When the (001) facet of tetragonal NaAgF4 (I4/mcm, #140) (a half layer of Ag termination above 2 F) is calculated with r2SCAN meta-GGA, the height of occupied surface states above the valence-band maximum (VBM) is 0.19 eV and the isotropic part of the surface stress tensor (positive for tension) is -1.1 N/m.